Computed values

O vacancy with added F near the amorphous HfO$_2$/amorphous In$_3$GaZn$_2$O$_8$ interface, 0.8 Å deep in a-HfO$_2$, measured from interface 1 | HSE (remark: one site in one model; the defect moves or rebonds away from this site; a lower structure may be missing; not checked against measurements) | F binding energy relative to interstitial F 5.7 Å into a-HfO$_2$, positive if bound, E$_F$ at the VBM of a-In$_3$GaZn$_2$O$_8$ 0.30 eV